Calculated properties

CoVSi (P-62m)
functional: MACE-MPA-0 (machine-learned potential)
enthalpy of formation: -0.55 eV/atom